Simulation summary

Formula & Space group & Theory & Remark & Result & lab value \\
\hline
Nd$_{3}$MnBi$_{5}$ & P6$_{3}$/mcm & r2SCAN+rVV10 & metallic, and in good metals electrons carry most of the heat & Pugh ratio (K/G) 3.22; longitudinal speed of sound 2.92 km/s; sound velocity v$_{T}$ (shear mode) 1.37 km/s; mean acoustic wave velocity 1.54 km/s; T$_{Debye}$ 150 K; theoretical minimum κ$_{L}$ 0.34 W/m-K & - \\
CuZn2GaSe4 & R3m & DFT-r2SCAN & - & avg. Im ε$_{inter}$ for λ from 800 to 2500 nm 4.4 & - \\
RbCoF$_{4}$ & P$\bar{1}$ & r2SCAN+U & - & distance to the convex hull 42 meV atom⁻¹; mass density 3.81 g/cm3 & - \\
Fe$_{4}$OF$_{7}$ & Cm & DFT-HSE06 & - & maximum absolute site-projected moment within Fe spheres 3.85 μB; maximum absolute site-projected moment within O spheres 0.17 μB & - \\
Ti$_{4}$Mn$_{3}$Pt & Pmmm & DFT-r2SCAN & - & number of electrons in occupied 3d states per Ti atom 2.9; centroid of the occupied Ti 3d PDOS (E$_{F}$ = 0) -1.97 eV; number of electrons in occupied 3d states per Mn atom 6.0; centroid of the occupied Mn 3d PDOS (E$_{F}$ = 0) -1.63 eV; number of electrons in occupied 5d states per Pt atom 8.8; centroid of the occupied Pt 5d PDOS (E$_{F}$ = 0) -4.72 eV & - \\
YScGa$_{2}$ & Amm2 & DFT-r2SCAN & - & nearest-neighbour spacing d(Ga–Ga) 2.56 Å; minimum scandium–gallium bond distance d$_{min}$ 2.95 Å; minimum yttrium–gallium bond distance d$_{min}$ 2.96 Å & - \\
La$_{2}$MgCu$_{4}$Si$_{3}$ & P$\bar{4}$m2 & DFT-r2SCAN & - & average volume per atom 17.8 Å3/atom & - \\
Cs$_{5}$AcO$_{4}$ & C2/m & DFT-HSE06 & - & calculated minimum vertical gap between the valence and conduction bands 2.50 eV; bandgap calculated with spin–orbit coupling (SOC) 2.00 eV; calculated minimum vertical band gap in the presence of SOC 2.36 eV & - \\
Na$_{3}$BaSr$_{2}$BiAs$_{2}$ & Amm2 & DFT-HSE06 & - & calculated minimum vertical gap between the valence and conduction bands 1.16 eV; bandgap calculated with spin–orbit coupling (SOC) 0.89 eV; calculated minimum vertical band gap in the presence of SOC 0.89 eV & - \\
Mg$_{2}$MnPt$_{9}$ & P4/mmm & DFT-r2SCAN & - & site-projected magnetic moment of Mn 4.04 μB & - \\
BaNiCo$_{2}$Cl$_{8}$ & P$\bar{3}$ & r2SCAN+U & - & basal-plane hole effective mass 6.5 m_0; m*$_{h}$,∥c 5.2 m_0 & - \\
NaBH$_{4}$ & P4$_{2}$/nmc & DFT-r2SCAN & - & bulk elastic modulus 22 GPa & bulk modulus = 22.2 GPa (tetragonal) \\
Mg$_{3}$Ga$_{3}$Sn & P6$_{3}$/m & DFT-r2SCAN & - & electric field gradient V$_{zz}$ at Mg 0.13 ×10²¹ V/m²; η$_{Q}$(Mg) 0.69; Mg NQCC (absolute value) 0.624 MHz; position of the highest-frequency peak in the magnesium NQR spectrum 0.174 MHz; electric field gradient V$_{zz}$ at Ga 1.76 ×10²¹ V/m²; η$_{Q}$(Ga) 0.80 & - \\
SrPt$_{2}$Au$_{3}$ & P6/mmm & DFT-r2SCAN & - & DOS(E$_{F}$) (with SOC) 0.43 per eV per atom & - \\
ScZr$_{3}$C$_{2}$S$_{2}$ & P3m1 & DFT-r2SCAN & - & electric field gradient V$_{zz}$ at Sc 0.29 ×10²¹ V/m²; η$_{Q}$(Sc) 0.00; Sc NQCC (absolute value) 1.57 MHz; position of the highest-frequency peak in the scandium NQR spectrum 0.336 MHz & - \\
Tl2SnGeBr6 & P21/c & r2SCAN+rVV10 & - & number of electrons in occupied 4s states per Ge atom 1.9; centroid of the occupied Ge 4s PDOS (E$_{VBM}$ = 0) -7.27 eV; number of electrons in occupied 4p states per Ge atom 1.7; number of electrons in occupied 4p states per Br atom 5.3; centroid of the occupied Br 4p PDOS (E$_{VBM}$ = 0) -3.20 eV & - \\
Tl$_{2}$AgF$_{6}$ & P4$_{2}$/mnm & DFT-r2SCAN & - & absorption cross section per unit volume of a small sphere in water from 400 to 700 nm 14 μm²/μm³; absorption cross section per unit volume of a small sphere in water from 700 to 1350 nm 27 μm²/μm³ & - \\
C13H8BrClFNO & P-1 & r2SCAN+rVV10 & - & C45 -3.2 GPa; C46 4.1 GPa; C56 -3.2 GPa & - \\
Cs$_{2}$InSb & Amm2 & r2SCAN+rVV10 & - & average net Bader charge per Cs atom 0.68 e; average net Bader charge per In atom -0.20 e; average net Bader charge per Sb atom -1.17 e & - \\
LiGd$_{2}$Ru & Fm$\bar{3}$m & DFT-r2SCAN & - & magnetic moment 3.67 Bohr magnetons per atom & - \\
Y$_{5}$SnS$_{5}$ & C2/m & r2SCAN+rVV10 & - & absorption cross section per unit volume of a small sphere in water from 400 to 700 nm 13 μm²/μm³; absorption cross section per unit volume of a small sphere in water from 700 to 1350 nm 8.7 μm²/μm³ & - \\
Y$_{12}$Cu$_{5}$Bi & Immm & DFT-r2SCAN & - & number of electrons in occupied 6p states per Bi atom 3.9; centroid of the occupied Bi 6p PDOS (E$_{F}$ = 0) -3.10 eV & - \\
HfNb2Si & Cmcm & DFT-r2SCAN & - & electric field gradient V$_{zz}$ at Hf -7.84 ×10²¹ V/m²; η$_{Q}$(Hf) 0.73; Hf NQCC (absolute value) 639 MHz; position of the highest-frequency peak in the hafnium NQR spectrum 129 MHz; electric field gradient V$_{zz}$ at Nb 4.54 ×10²¹ V/m²; η$_{Q}$(Nb) 0.66 & - \\
In$_{7}$AlAs$_{8}$ & F$\bar{4}$3m & r2SCAN+SOC & - & valence-band split-off energy 0.33 eV; hole-band spin splitting 0.00 meV; conduction-band spin splitting 0.00 meV & - \\